Compound  Symmetry  Theory  Drude plasma energy ħΩ_p [eV]  √⟨v_F²⟩ [×10⁵ m/s]  ρ0 × λ [×10⁻¹⁶ Ω m²]  Minimum unscreened plasma frequency [eV]  Largest principal plasma frequency [eV]  Resistivity × MFP along the best axis [×10⁻¹⁶ Ω m²]
CaLaPt4In2  P-6m2, #187  DFT (r2SCAN)  4.65  6.79  16.4  4.17  4.87  15.3
Sr2Au4InSi3  P-4m2, #115  DFT (r2SCAN)  5.33  7.72  13.9  4.95  5.52  12.8
Ca2Rh2In  C2/c, #15  DFT (r2SCAN)  3.08  4.37  23.7  2.83  3.33  20.8
Ca4AuGa  C2/c  DFT (r2SCAN)  2.51  3.21  27.7  2.21  2.81  23.3
Rh4PtGa5  P4/mmm  DFT (r2SCAN)  4.63  5.67  15.3  4.42  5.04  14.2
ordered Hf1.5Ti0.5Rh  P4mm, #99  DFT (r2SCAN)  3.95  3.97  13.7  3.38  4.20  12.0
ZrRh2IrB  P4/mmm, #123  DFT (r2SCAN)  0.72  3.05  321  0.57  0.95  181
V3CoN  Cmcm, #63  DFT (r2SCAN)  1.75  1.49  26.0  1.29  2.32  15.9
Ti2NH  P3m1, #156  DFT (r2SCAN)  3.52  4.29  18.6  3.39  3.75  16.8
Na2Au2Si  C2/c, #15  DFT (r2SCAN)  4.12  7.28  22.7  2.93  5.44  13.8
LaMnCoC2  I-4m2, #119  DFT (r2SCAN)  2.28  2.71  29.1  1.50  2.58  24.7
Pt2Au2Zn3  C2/m, #12  DFT (r2SCAN)  6.64  10.5  12.2  6.10  7.17  10.2
ordered SrPt2Ge1.5Si0.5  P-4m2, #115  DFT (r2SCAN)  4.92  6.68  13.9  2.76  5.70  10.1
Sr2MnRh3Ge4  P-4m2  DFT (r2SCAN)  3.93  4.06  14.0  2.18  4.56  10.5
Sc2Zn5In  Cmcm, #63  DFT (r2SCAN)  3.58  4.20  17.2  2.78  4.54  11.0
LaSn2Sb  P4/mmm, #123  r2SCAN+rVV10  6.88  9.22  10.3  6.08  8.26  7.55